DFT results

When substitutional F in cubic diamond (carbon) (net spin moment: 1 μB for charge 0, 2 μB for charge -1) is calculated with DFT (r2SCAN) (remark: may be a broken-symmetry spin state; such energies were too low in their lab check), the photon energy of vertical emission on electron capture at charge 0, if radiative is 1.33 eV, the E_abs for electron photoemission to the conduction band from q = -1 (vertical) is 1.47 eV, the vertical luminescence energy for valence-band hole capture, initial defect charge -1 is 2.89 eV and the vertical excitation energy from the VBM to the defect level, initial charge state 0 is 3.03 eV. When a substitutional Rh impurity at the Hf site in baddeleyite-type hafnia (net spin moment: 1 μB for charge -4, 0 μB for charge -5) is calculated with DD-r2SCAN (remark: one charge is never the lowest (negative U); the host also self-traps holes; such values missed their lab check), the vertical luminescence energy for valence-band hole capture, initial defect charge -5 is 4.54 eV. We ran DD-r2SCAN on the O interstitial in 4H-silicon carbide (net magnetization 1 μB (q = +1), 0 μB (q = 0), metastable geometry for q = 0) (remark: such values missed their lab check) and found that its photon energy of vertical emission on electron capture at charge +1, if radiative is 1.32 eV and its vertical excitation energy from the VBM to the defect level, initial charge state +1 is 2.18 eV. When a substitutional Se impurity at the O site in alpha-quartz silicon dioxide in P3_221, #154 (net spin moment: 1 μB for charge +1, 0 μB for charge 0) is calculated with hybrid DFT (HSE06) (remark: such energies were too low in their lab check), the photon energy of vertical emission on electron capture at charge +1, if radiative is 4.67 eV, the E_abs for electron photoemission to the conduction band from q = 0 (vertical) is 6.69 eV, the vertical luminescence energy for valence-band hole capture, initial defect charge 0 is 1.13 eV and the vertical excitation energy from the VBM to the defect level, initial charge state +1 is 3.15 eV. We ran HISS on a substitutional Mn impurity at the Ga site in beta-gallium(III) oxide (on Ga bonded to 6 O at 2.00 Å on average, magnetization 3 μB per cell at charge +1 and 4 μB per cell at charge 0) (remark: such values missed their lab check) and found that its photon energy of vertical emission on electron capture at charge +1, if radiative is 1.62 eV and its E_abs for electron photoemission to the conduction band from q = 0 (vertical) is 4.45 eV. When a substitutional S impurity at the O site in B1 magnesia (net spin moment: 0 μB for charge +4, 1 μB for charge +3) is calculated with HISS (remark: a lower electronic state was found; one charge is never the lowest (negative U); an unsure charge correction; such values missed their lab check), the photon energy of vertical emission on electron capture at charge +4, if radiative is 2.61 eV and the vertical excitation energy from the VBM to the defect level, initial charge state +4 is 5.20 eV. When a substitutional C impurity at the N site in β-silicon nitride (on N bonded to 3 Si at 1.74 Å on average, magnetization 1 μB per cell at charge 0 and 0 μB per cell at charge -1, not the lowest-energy form at charge 0) is calculated with HISS (remark: such values missed their lab check), the photon energy of vertical emission on electron capture at charge 0, if radiative is 3.20 eV, the E_abs for electron photoemission to the conduction band from q = -1 (vertical) is 4.92 eV, the vertical luminescence energy for valence-band hole capture, initial defect charge -1 is 1.71 eV and the vertical excitation energy from the VBM to the defect level, initial charge state 0 is 3.43 eV. When S on Si's site next to a vacancy of Si in diamond cubic Si in Fd-3m (net spin 1 μB at charge +1 and 0 μB at charge 0) is calculated with DFT (r2SCAN) (remark: the spin is unsure; a lower electronic state was found; such energies were too low in their lab check), the photon energy of vertical emission on electron capture at charge +1, if radiative is 0.18 eV, the E_abs for electron photoemission to the conduction band from q = 0 (vertical) is 0.64 eV, the vertical luminescence energy for valence-band hole capture, initial defect charge 0 is 0.13 eV and the vertical excitation energy from the VBM to the defect level, initial charge state +1 is 0.59 eV. When a substitutional Co impurity at the Hf site in HZO (HfZrO4) in Pc, #7 (net spin moment: 4 μB for charge -1, 3 μB for charge -2) is calculated with DFT (r2SCAN) (remark: the host also self-traps holes; such energies were too low in their lab check), the vertical luminescence energy for valence-band hole capture, initial defect charge -2 is 0.77 eV and the vertical excitation energy from the VBM to the defect level, initial charge state -1 is 2.64 eV. We ran DFT (r2SCAN) on a missing O atom complexed with a substitutional N impurity at the O site in IGZO (InGaZnO4) in P2/m, #10 (ordered cations, O-site coordination 2 Ga + 2 Zn (2.03 Å mean) and 3 In + 1 Zn (2.12 Å mean), magnetic moment 1 μB at charge +2 and 0 μB at charge +1, metastable structure in charge state +1) (remark: the pair isn't bound at some charges; such energies were too low in their lab check) and found that its photon energy of vertical emission on electron capture at charge +2, if radiative is 0.24 eV and its vertical excitation energy from the VBM to the defect level, initial charge state +2 is 1.55 eV. We ran DD-r2SCAN on a missing O atom in zincite (zinc(II) oxide) (net spin moment: 1 μB for charge +1, 0 μB for charge 0) (remark: one charge is never the lowest (negative U); such values missed their lab check) and found that its photon energy of vertical emission on electron capture at charge +1, if radiative is 0.26 eV, its E_abs for electron photoemission to the conduction band from q = 0 (vertical) is 2.61 eV, its vertical luminescence energy for valence-band hole capture, initial defect charge 0 is 0.74 eV and its vertical excitation energy from the VBM to the defect level, initial charge state +1 is 3.09 eV. When Sc on Ga's site next to a vacancy of N in wurtzite GaN in P63mc (net spin 1 μB at charge +2 and 0 μB at charge +1) is calculated with hybrid DFT (HSE06) (remark: such energies were too low in their lab check), the photon energy of vertical emission on electron capture at charge +2, if radiative is 1.94 eV and the vertical excitation energy from the VBM to the defect level, initial charge state +2 is 1.27 eV. When a substitutional Pt impurity at the Si site in zinc-blende SiGe (chemically ordered alloy, total spin moment of 1 μ_B in the +1 charge state and 2 μ_B in the 0 charge state) is calculated with hybrid DFT (HSE06) (remark: the same atoms are lower as another defect; the spin is unsure; such energies were too low in their lab check), the photon energy of vertical emission on electron capture at charge +1, if radiative is 0.64 eV, the E_abs for electron photoemission to the conduction band from q = 0 (vertical) is 0.86 eV, the vertical luminescence energy for valence-band hole capture, initial defect charge 0 is 0.23 eV and the vertical excitation energy from the VBM to the defect level, initial charge state +1 is 0.45 eV. When the vacancy in diamond-cubic germanium (net magnetization 1 μB (q = -1), 2 μB (q = -2), metastable geometry for q = -1) is calculated with HISS (remark: the spin is unsure; such values missed their lab check), the photon energy of vertical emission on electron capture at charge -1, if radiative is 0.35 eV, the E_abs for electron photoemission to the conduction band from q = -2 (vertical) is 0.59 eV, the vertical luminescence energy for valence-band hole capture, initial defect charge -2 is 0.47 eV and the vertical excitation energy from the VBM to the defect level, initial charge state -1 is 0.71 eV. We ran DD-r2SCAN on a missing Al atom in wurtzite aluminum nitride (net spin moment: 3 μB for charge 0, 2 μB for charge -1) (remark: such values missed their lab check) and found that its photon energy of vertical emission on electron capture at charge 0, if radiative is 3.43 eV, its E_abs for electron photoemission to the conduction band from q = -1 (vertical) is 4.85 eV, its vertical luminescence energy for valence-band hole capture, initial defect charge -1 is 1.80 eV and its vertical excitation energy from the VBM to the defect level, initial charge state 0 is 3.22 eV. We ran HISS on interstitial Ir in α-Al2O3 in R-3c (net spin 0 μB at charge +3 and 1 μB at charge +2, in a metastable form at charge +3) (remark: the same atoms are lower as another defect; such values missed their lab check) and found that its photon energy of vertical emission on electron capture at charge +3, if radiative is 2.56 eV, its E_abs for electron photoemission to the conduction band from q = +2 (vertical) is 6.65 eV, its vertical luminescence energy for valence-band hole capture, initial defect charge +2 is 2.79 eV and its vertical excitation energy from the VBM to the defect level, initial charge state +3 is 6.89 eV.